Ge₂ZrSiO₆ (Pmm2) | DFT (LDA) (remark: doubtful: it includes the strain energy of another functional's geometry) | energy of formation: -2.43 eV/atom
ordered SnS₀.₅Se₁.₅ (P3m1) | PBEsol+D3(BJ) (remark: doubtful: it relaxed to a cell whose proportions differ from the given one's by over 8%) | energy of formation: -0.46 eV/atom